First-principles data

Compound	Symmetry	Method	Remark	Mixing energy relative to Sc3RhZn2 and La3RhZn2 in the P4/mmm structure [meV/atom]
tetragonal Zn2RhScLa2	I4/mmm	PBEsol	doubtful: the cell and its end members may not have kept one structure	65.48